DFT results

Q: What does DFT (r2SCAN) give for chalcopyrite MgSiAs<sub>2</sub>?
A: The one-dimensional root-mean-square displacement of magnesium at 0 K is 6.1 pm, the one-dimensional root-mean-square displacement of magnesium at 300 K is 11.4 pm, the one-dimensional root-mean-square displacement of silicon at 0 K is 4.9 pm, the one-dimensional root-mean-square displacement of silicon at 300 K is 8.9 pm, the one-dimensional root-mean-square displacement of arsenic at 0 K is 4.3 pm and the one-dimensional root-mean-square displacement of arsenic at 300 K is 9.4 pm.

Q: What does DFT (r2SCAN) give for zinc-blende AlAs in F-43m?
A: The one-dimensional root-mean-square displacement of aluminum at 0 K is 5.2 pm, the one-dimensional root-mean-square displacement of aluminum at 300 K is 9.1 pm, the one-dimensional root-mean-square displacement of arsenic at 0 K is 4.1 pm and the one-dimensional root-mean-square displacement of arsenic at 300 K is 8.6 pm.

Q: What does DFT (r2SCAN) give for chalcopyrite MgGeAs<sub>2</sub>?
A: The one-dimensional root-mean-square displacement of magnesium at 0 K is 6.1 pm, the one-dimensional root-mean-square displacement of magnesium at 300 K is 11.8 pm, the one-dimensional root-mean-square displacement of germanium at 0 K is 4.2 pm, the one-dimensional root-mean-square displacement of germanium at 300 K is 9.5 pm, the one-dimensional root-mean-square displacement of arsenic at 0 K is 4.4 pm and the one-dimensional root-mean-square displacement of arsenic at 300 K is 10.0 pm.

Task: estimate the DFT (r2SCAN) result for chalcopyrite MgSiP<sub>2</sub> in I-42d.
Answer: one-dimensional root-mean-square displacement of magnesium at 0 K 6.0 pm, one-dimensional root-mean-square displacement of magnesium at 300 K 10.6 pm, one-dimensional root-mean-square displacement of silicon at 0 K 4.8 pm, one-dimensional root-mean-square displacement of silicon at 300 K 8.1 pm, one-dimensional root-mean-square displacement of phosphorus at 0 K 5.0 pm and one-dimensional root-mean-square displacement of phosphorus at 300 K 8.7 pm

Task: estimate the DFT (r2SCAN) result for BaTiO3 in Amm2.
Answer: one-dimensional root-mean-square displacement of oxygen at 0 K 5.6 pm, one-dimensional root-mean-square displacement of oxygen at 300 K 7.7 pm, one-dimensional root-mean-square displacement of titanium at 0 K 3.9 pm, one-dimensional root-mean-square displacement of titanium at 300 K 6.6 pm, one-dimensional root-mean-square displacement of barium at 0 K 3.3 pm and one-dimensional root-mean-square displacement of barium at 300 K 6.9 pm

Q: What does DFT (r2SCAN) give for Mg1 Sc2 Te4 in Fd-3m?
A: The one-dimensional root-mean-square displacement of magnesium at 0 K is 6.2 pm, the one-dimensional root-mean-square displacement of magnesium at 300 K is 12.2 pm, the one-dimensional root-mean-square displacement of scandium at 0 K is 5.1 pm, the one-dimensional root-mean-square displacement of scandium at 300 K is 11.5 pm, the one-dimensional root-mean-square displacement of tellurium at 0 K is 4.1 pm and the one-dimensional root-mean-square displacement of tellurium at 300 K is 10.9 pm.

Task: estimate the DFT (r2SCAN) result for rutile MgF<sub>2</sub>.
Answer: one-dimensional root-mean-square displacement of fluorine at 0 K 5.9 pm, one-dimensional root-mean-square displacement of fluorine at 300 K 9.0 pm, one-dimensional root-mean-square displacement of magnesium at 0 K 4.9 pm and one-dimensional root-mean-square displacement of magnesium at 300 K 7.5 pm

Q: What does DFT (r2SCAN) give for Cd3 Se4 Zn1 in P-43m?
A: The one-dimensional root-mean-square displacement of zinc at 0 K is 5.1 pm, the one-dimensional root-mean-square displacement of zinc at 300 K is 12.8 pm, the one-dimensional root-mean-square displacement of selenium at 0 K is 4.5 pm, the one-dimensional root-mean-square displacement of selenium at 300 K is 11.7 pm, the one-dimensional root-mean-square displacement of cadmium at 0 K is 4.7 pm and the one-dimensional root-mean-square displacement of cadmium at 300 K is 13.8 pm.